{"formula": "SrCu2SiTe4", "sg": "#23", "xc": "DFT-PBEsol", "remark": "doubtful: it relaxed to a cell whose proportions differ from the given one's by over 8%", "calculated bandgap energy [eV]": 0.00}
{"formula": "CsY2TlSe4", "sg": "#187", "case": "uniaxially strained by +0.5% along [0001]", "xc": "M06-SX", "calculated bandgap energy [eV]": 2.51}
{"formula": "SbP3O4F4", "sg": "P1", "case": "on the lattice of AsP3O4F4", "xc": "r2SCAN+D4", "calculated bandgap energy [eV]": 3.87}
{"formula": "In2Al2NP3", "sg": "C2", "case": "on the lattice of Ga2Al2NP3", "xc": "DFT-r2SCAN", "calculated bandgap energy [eV]": 0.96}
{"formula": "Pb3SnSTe3", "sg": "R3m", "xc": "optB86b-vdW", "calculated bandgap energy [eV]": 0.42}
{"formula": "NaLi2BiI6", "sg": "#146", "xc": "DFT-r2SCAN", "calculated bandgap energy [eV]": 3.06}
{"formula": "GaB3N2P2", "sg": "Imm2", "xc": "HSE06+D3(BJ)", "calculated bandgap energy [eV]": 1.83}
{"formula": "ordered Mg0.5Cd0.5S", "sg": "#160", "case": "uniaxially strained by +0.5% along [0001]", "xc": "evGW0@r2SCAN", "calculated bandgap energy [eV]": 3.46}